First-principles data

PBEsol run on Rh (Fm-3m), randomly placed interstitial H atoms, 12.0 per 100 lattice sites finished: typical H–H nearest-neighbor distance = 2.70 Å, typical shortest H–Rh distance for each H atom = 1.92 Å, typical Rh–Rh nearest-neighbor distance = 2.65 Å